According to rev-vdW-DF2, the band of the Si-O stretch of O bonded to Ru and Si (the higher in wavenumber of 2 such; one mode per cell) at the reacting site after the step O-H* + O-Ru(EtCp)* → (O)2Ru* + EtCpH (earlier: Ru(EtCp)(dmpd) binds at O-H and loses dmpd as Hdmpd; dmpd = 2,4-dimethylpentadienyl) on amorphous SiO2 with 4.1 OH per nm² (1.5 nm² cell) (remark: not checked against measurements; one small patch, and a learned potential made the glass; the product may have lower forms) has an IR band intensity per simulation cell (electric field along the surface normal) of 83 km/mol. According to PBEsol, the band of the umbrella of CH3 bonded to C (mixed with the C-C stretch of CH bonded to two C and Ru; bend of CH bonded to two C and Ru; one mode per cell) at the reacting site after the step Ru(EtCp)2 → C14H17Ru* + H* (Ru(EtCp)2 dissociates at a C-H bond of an ethyl's CH3) on Ir(111), with a quarter layer of O in fcc hollows (2×2) (1.0 nm² cell) (remark: not checked against measurements; the product may have lower forms) has an IR band intensity per simulation cell (electric field along the surface normal) of 0.2 km/mol. At the PBEsol level, the band of the antisymmetric Sn-H stretch of SnH2 bonded to Ge (one mode per cell) at the reacting site after the step SnH4(g) → SnH3* + H* (at neighbouring atoms of two dimers in one row (bare Si and bare Ge)) on clean, 2×1-reconstructed (001) face of silicon (supercell cross-section 2.4 nm²) (remark: not checked against measurements; the product may have lower forms) shows an IR band intensity per simulation cell (electric field along the surface normal) of 2.3 km/mol. According to PBEsol, the band of the C-C stretch of CH3 bonded to C (mixed with the skeletal bend at SiH2 bonded to N and O; bend of OH bonded to Ga and In; the 3rd highest in wavenumber of 3 such; one mode per cell) at the reacting site before the step O-H* + O-SiH2(NHtBu)* → (O)2SiH2* + tBuNH2 (earlier: SiH2(NHtBu)2 binds at O-H and loses NHtBu as tBuNH2) on amorphous InGaZnO4 with 6.9 OH per nm² (1.2 nm² cell) (remark: not checked against measurements; one small patch, and a learned potential made the glass; rough, from few k-points) has an IR intensity per cell summed over both in-plane directions of 18 km/mol.